According to r2SCAN+D3(BJ), the neutral hydrogen interstitial (H$_{i}$) in scandium silicide (Sc$_3$Si$_5$) (P1) (32-atom supercell, Si-rich conditions) has a defect formation enthalpy ΔH$_f$ of 0.3 eV. According to HSE06+D3(BJ), vanadium palladium telluride (VPdTe$_4$) (Cm) has a density of states within about 0.2 eV of the Fermi energy of 0.314 states/eV per atom, a near-E$_F$ spin polarization of -2.00 % and a largest local magnetic moment (spin contribution) of 1.646 Bohr magnetons. According to HSE06 hybrid DFT, the (100) surface plane of barium titanium selenide (Ba$_2$TiSe$_4$) (I4/mmm) (9.8-Å-thick slab) (remark: doubtful: it includes the strain energy of another functional's geometry) has a surface formation energy of 0.3 J/m². According to OFR2, tantalum niobium chromium nitride (Ta$_2$Nb$_2$CrN$_5$) (I4mm) (remark: not the ground state) has a net magnetization of 0.3 Bohr magnetons per atom. According to vdW-DF3-opt2, the (110) surface of Mg4Rh5Ge (P4/mmm) (8.6 Å film) has a theoretical band-gap energy of 0.0 eV. According to MS1, Ti2ZrMoSe8 (C2/m) has a net magnetization of 0.2 Bohr magnetons per atom. According to r2SCAN+rVV10, the (010) surface of CsNa2H2F (Immm) (11.5 Å film) has an ionization potential of 4.1 eV. At the LMBJ level, I substituting for Te in ZrOTe (P4/nmm) (1 in 8) shows a theoretical energy gap between occupied and unoccupied states of 0.000 eV. According to r2SCAN meta-GGA, a tantalum atom occupying a zirconium lattice site (Ta$_{Zr}$) in calcium zirconium manganese silicide (CaZrMn$_4$Si$_4$) (P4/mmm) (1/4 substitution) has a lattice parameter a of 3.798 angstrom, a c of 10.52 angstrom, an average bond length at the dopant site (16 nearest neighbors) of 3.038 angstrom and a volumetric strain based on volume per atom of -1.089 %. According to r2SCAN+SOC, scandium palladium telluride (Sc$_2$Pd$_8$Te) (P4/mmm) has a density of states within about 0.4 eV of the Fermi energy of 0.295 states/eV per atom. At the PBEsol+DMFT level, neutral cobalt on the iridium site (Co$_{Ir}$) (site 2 of 3) in WIr$_2$Co intermetallic (Amm2) (32-atom host supercell) shows a largest lasting magnetic moment of any d shell in the paramagnetic regime of 0.319 Bohr magnetons and a maximum short-time (τ = 0) d-shell moment of 1.496 Bohr magnetons. According to DFT (PBEsol), TaTiNb$_5$V$_5$ intermetallic (P2/m) has a density of states within about 0.4 eV of the Fermi energy of 1.515 states/eV per atom. At the r2SCAN meta-GGA level, Cu$_3$Co intermetallic (R$\bar{3}$m) shows a net magnetization of 0.4 Bohr magnetons per atom. At the r2SCAN+rVV10 level, the (101) surface of HfAgGe2 (P4/nmm) (7.1 Å film) shows a density of states within about 0.2 eV of the Fermi energy of 0.410 states/eV per atom. According to HSE06@PBE, the neutral hydrogen interstitial (H$_{i}$) in yttrium lutetium tantalum oxide (YLuTa$_2$O$_8$) (C2) (24-atom host supercell) has a theoretical widest band gap in the vicinity of the Fermi level of 4.511 eV, a theoretical energy gap between occupied and unoccupied states of 1.115 eV, a cell spin magnetic moment of 1 Bohr magnetons and a largest local magnetic moment (spin contribution) of 0.418 Bohr magnetons. At the r2SCAN meta-GGA level, LiErNiSn intermetallic (F$\bar{4}$3m) shows an atomic volume of 17 Å³/atom. At the HSE06 hybrid DFT level, the (10$\bar{1}$1) surface plane of calcium silver sulfide (CaAg$_2$S$_2$) (P$\bar{3}$m1) (9.5-Å-thick slab) shows an average nearest-neighbor distance of 2.616 angstrom, a film thickness (nucleus to nucleus) of 7.311 angstrom and a shortest interatomic contact of 2.557 angstrom. At the r2SCAN meta-GGA level, the (001) surface plane of calcium manganese fluoride (CaMnF$_6$) (Fm$\bar{3}$m) (8.1-Å-thick slab) shows an ionization potential of 9.1 eV. According to DFT (PBEsol), Zr3MoC2N2 (Cm) has a minimum optical phonon frequency ω$_{min}$ at the Γ point (imaginary modes negative) of 137.0 cm⁻¹. At the DFT (PBEsol) level, titanium niobium silicide (TiNbSi$_4$) (C2/m) shows a minimum optical phonon frequency ω$_{min}$ at the Γ point (imaginary modes negative) of 143.7 cm⁻¹. According to r2SCAN meta-GGA, a substitutional lead dopant (Pb$_{Al}$) (site 1 of 4) in Al (P31m) (1/54 substitution) has an energy of substitution of 1.8 eV. At the HSE06 hybrid DFT level, the (110) surface of Sr4Mg3Al (P4/mmm) (5.7 Å film) shows a work function φ of 2.6 eV. At the vdW-DF-cx level, the neutral tellurium self-interstitial (Te$_{i}$) in ordered Cd$_{0.2}$Hg$_{0.8}$Te (I$\bar{4}$) (30-atom host supercell, chemical potentials taken from the elemental phases) (remark: doubtful: it includes the strain energy of another functional's geometry) shows a defect formation enthalpy ΔH$_f$ of 1.6 eV. According to DFT (PBEsol), a neutral missing carbon atom (V$_{C}$) (site 3 of 4) in ordered Ta$_{0.875}$Nb$_{0.125}$C (P2/m) (32-atom host supercell, chemical potentials taken from the elemental phases) has a defect formation enthalpy ΔH$_f$ of 0.6 eV.